Computed values

* hexagonal NbN [P6̄m2], vacancy-mediated Ta diffusion, substitutional on the Nb site, paired with a Nb vacancy, chemical potentials limited by the elemental phases or spontaneous vacancy formation, competing compounds neglected: optB86b-vdW on r2SCAN geometries (remark: the same calculation in r2SCAN missed its lab check; diffusion in real samples may be far faster) Ea for diffusion, equilibrium cv, Nb-rich 6.84 eV, Ea for diffusion, equilibrium cv, N-rich 4.17 eV
* cubic AlSc [Pm3̄m], vacancy-mediated Mo diffusion, substitutional on the Al site, paired with an Al vacancy, chemical potentials limited by the elemental phases or spontaneous vacancy formation, competing compounds neglected: RPBE on r2SCAN geometries (remark: the same calculation in r2SCAN missed its lab check; the whole cell distorts, so it may depend on the cell's size; an upper bound; diffusion in real samples may be far faster) Ea for diffusion, equilibrium cv, Sc-rich 3.10 eV, Ea for diffusion, equilibrium cv, Al-rich 3.97 eV